Computed values

## Hf2ZnNi3Al2 [P3m1]
r²SCAN results
N(E) within ~0.2 eV of EF: 0.459 states/eV per atom

## FeNiF6 [R-3]
MVS results
remark: doubtful: the cells may be in different spin or electronic states, so their differences needn't come from the stated change
N(E) within ~0.2 eV of EF: 0.218 states/eV per atom
spin polarization near the Fermi level: 99.15 %

## CoNi2Si3 [P4/mmm]
OFR2 results
N(E) within ~0.2 eV of EF: 0.421 states/eV per atom

## Cs2La2Bi2S [I4/mmm]
HSE results
N(E) within ~0.2 eV of EF: 0.336 states/eV per atom